Simulation summary

compound	space group	case	expt.	theory	result
ZrTiP2Cl2	-	sheet	-	DFT-r2SCAN	lattice parameter a 3.602 Å; lattice parameter b 6.237 Å; average nearest-neighbor distance 2.489 Å; vertical distance between the top and bottom atoms 3.015 Å
ZrSSe	P2/m	-	ZrSSe (P-3m1): band gap = 1.46 eV (single crystal, n-type, approximate)	HSE06@PBE	theoretical VBM–CBM gap 1.05 eV